Calculations on oxygen vacancy near the a-SiO2/a-InGaZnO4 interface (model 2) (z = 5.7 Å into amorphous SiO2, with z = 0 at interface 2) with HISS (remark: one site in one model; a metastable level in HSE06; the same calculation in HSE06 missed its lab check) yield a transition level above valence band of amorphous InGaZnO4 (+2/+1) of 3.35 eV and a transition level above valence band of amorphous InGaZnO4 (+1/0) of 2.80 eV.
With r2SCAN, we obtain for oxygen vacancy (V_O) close to the interface between amorphous Al2O3 and amorphous InGaZnO4 (a-Al2O3 side, 4.2 Å from interface 2, site with 3 Al nearest neighbors) (remark: one site in one model; one charge is only metastable; not converged with the cell's size; a lower structure may be missing; the same calculation in HSE06 missed its lab check) a transition level above valence band of amorphous InGaZnO4 (+2/0) of 3.85 eV.